Simulation summary

* (010) EuIrSn$_{2}$ surface (Cmcm), 11.0 Å thick film: r²SCAN magnetic moment 1.7 μB/atom
* (101) La$_{3}$Cr$_{2}$N$_{6}$ surface (I4/mmm), 7.5 Å thick film: HISS (remark: doubtful) magnetic moment 0.3 μB/atom
* Ti$_{6}$VFe$_{2}$Pt$_{3}$N$_{3}$ (C2/m): HSE magnetic moment 0.4 μB/atom
* Y2Pt4InAl, (10-10) film, about 8 Å thick, with Co for the outermost Pt: r²SCAN magnetic moment 0.4 μB/atom